Q: What does r²SCAN ΔSCF on r²SCAN+rVV10 geometries give for a Si atom (in a molecule with no bond to the surface; bonded to 3 O and C) of intact adsorbed SiPh(OMe)3 on amorphous SiO2 with 4.1 OH per nm² (coverage 0.69 per nm²) (remark: not checked against measurements; one small patch, and a learned potential made the glass; the surface is metastable, as it has a lower form)?
A: The core-level Si 2p3/2 binding-energy shift (relative to Si bonded to 3 O and C in gaseous SiPh(OMe)3) is 0.40 eV, the initial-state part of the Si 2p3/2 shift (relative to Si bonded to 3 O and C in gaseous SiPh(OMe)3) is 1.03 eV and the final-state (screening) part of the Si 2p3/2 shift (relative to Si bonded to 3 O and C in gaseous SiPh(OMe)3) is -0.63 eV.